Calculated properties

[PBEsol] tetragonal ZrO2, ε_[001] = +0.5%, uniaxial (remark: doubtful): hole mass (harmonic mean over directions) = 1.206 m_e